| formula | space group | system | method | remark | result |
|---|---|---|---|---|---|
| m-HfO2 | - | W_Hf-V_O associate, 3-fold Hf-coordinated O site, mean distance 2.08 Å, total magnetic moment 2 μB for q = 0 and 3 μB for q = -1, metastable configuration for q = 0 | HISS | the host also self-traps holes; such values missed their lab check | photoluminescence linewidth at 0 K for recombination of a valence-band hole with the defect in charge state -1 0.54 eV |
| α-Al2O3 | R-3c | Co on Al's site, net spin 2 μB at charge 0 and 3 μB at charge -1, in a metastable form at charge 0 | HISS | a lower electronic state was found; such values missed their lab check | photoluminescence linewidth at 0 K for recombination of a conduction-band electron with the defect in charge state 0 0.79 eV; photoluminescence linewidth at 0 K for recombination of a valence-band hole with the defect in charge state -1 0.72 eV |